According to r2SCAN, FeCoNi2 [P4/mmm, #123] ((001)-plane biaxial strain: +1%) has a volume of 11.0 Å³ per atom.